Computed values

Task: estimate the r2SCAN on r2SCAN+rVV10 geometries result for a surface Mg atom (bonded to 5 O, and to O of the adsorbate; level with the adsorbate-free surface's top heavy atom; one of 3 alike) beside intact adsorbed Mo(CO)6 on bare MgO(100) (coverage 0.71 per nm²) (remark: a bond of the surface opens).
Answer: Mg Bader charge (ground state) 1.69 e, Bader atomic charge q(Mg) in the core-hole final state, hole charge counted 2.29 e and difference between the highest and lowest initial-state Mg 2p3/2 shifts of like atoms 0.06 eV

Task: estimate the optB86b-vdW result for a bilayer of GaSe-type GaInTe2 (Te-Ga-In-Te from the bottom) in AbbA CbbC stacking (sites lettered from the bottom, anions in capitals) (remark: not checked against measurements).
Answer: vacuum-aligned VBM (upper-side vacuum) -5.206 eV and CBM energy referenced to the top-surface vacuum level -4.409 eV

Task: estimate the r2SCAN+rVV10 result for initially bare Si(111), with adatoms and rest atoms (2×2), after adsorbing 11.7 Cl per nm² (1.53 nm² cell) (remark: a rebuilt layer, which a real surface needn't reach; this method missed its lab check on level shifts).
Answer: surface-modification-induced change in vacuum level relative to the electrostatic potential at the slab center 1.06 eV

Q: What does HISS give for O on N's site with added H near the interface of Al2SiO5 on GaN(0001) (4.1 Å deep in GaN, interface 1, Ga-face (0001) GaN/Al2SiO5) (remark: one site in one model; not checked against measurements)?
A: The binding energy of H relative to a free H atom (positive if bound), charge state +1 before and after binding is -0.44 eV and the H binding energy E_b (free-atom reference, positive if bound, E_F at the GaN CBM) is 1.93 eV.